{"compound": "a single Pd adatom at a close-packed step of Mo(110)", "method": "transition-state theory on r2SCAN+rVV10", "remark": "this method missed its lab check on barriers; the slab's magnetism may be an artefact", "hopping rate per path along the step edge, at its foot, at 25 °C [s⁻¹]": 3.7e+06, "hopping rate per path along the step edge, at its foot, at 100 °C [s⁻¹]": 5.1e+07, "hopping rate per path along the step edge, at its foot, at 250 °C [s⁻¹]": 1e+09, "hopping rate per path along the step edge, at its foot, at 400 °C [s⁻¹]": 5.5e+09}
{"compound": "a single Sb adatom at a close-packed step of Ir(100)", "method": "transition-state theory on RPBE with r2SCAN+rVV10's prefactor", "remark": "the same calculation in r2SCAN+rVV10 missed its lab check on barriers", "hopping rate per path along the step edge, at its foot, at 25 °C [s⁻¹]": 340, "hopping rate per path along the step edge, at its foot, at 100 °C [s⁻¹]": 34000, "hopping rate per path along the step edge, at its foot, at 250 °C [s⁻¹]": 6.5e+06, "hopping rate per path along the step edge, at its foot, at 400 °C [s⁻¹]": 1.2e+08}